Calculated properties

Calculations on the (110) TiMnAl2 surface (space group P4/mmm, no. 123) (5.9 Å film) with r²SCAN yield a workfunction of 4.38 eV.
With BEEF-vdW, we obtain for the (100) MgZn4S4Se surface (space group Imm2, no. 44) (3.9 Å film) a calculated band gap of 2.61 eV.